Within r2SCAN, an interstitial nickel atom ($\mathrm{Ni_{i}}$) in CaF$_2$ [Fm$\bar{3}$m] is found to have a closest nickel–fluorine distance, charge state +3 of 2.07 Å, a closest nickel–fluorine distance, charge state +2 of 2.07 Å, a closest nickel–fluorine distance, charge state +1 of 2.09 Å, a closest nickel–fluorine distance, charge state 0 of 1.80 Å and a closest nickel–calcium distance, charge state -2 of 2.29 Å. Within HSE06, an interstitial nickel atom ($\mathrm{Ni_{i}}$) in alpha-AlF$_3$ [R$\bar{3}$c] is found to have a closest nickel–fluorine distance, charge state +2 of 2.02 Å, a closest nickel–fluorine distance, charge state +1 of 2.04 Å, a closest nickel–fluorine distance, charge state -1 of 1.81 Å and a closest nickel–fluorine distance, charge state -2 of 1.98 Å.